Computed values

- clean TiN(100), O atom (bonded to H and C, and to Ti of the surface) of intact adsorbed CF3COOH, coverage 0.86 per nm²: r2SCAN ΔSCF on r2SCAN+rVV10 geometries (remark: not checked against measurements; at best metastable, as a reacted form is lower) binding-energy shift ΔEb of the O 1s photoemission peak after adding the work function of the surface without adsorbates, taking O attached to H and C in gas-phase CF3COOH as zero -4.90 eV, initial-state part of the O 1s shift (relative to O bonded to H and C in gaseous CF3COOH, after adding the adsorbate-free surface's work function) -1.82 eV, final-state (screening) part of the O 1s shift (relative to O bonded to H and C in gaseous CF3COOH, after adding the adsorbate-free surface's work function) -3.08 eV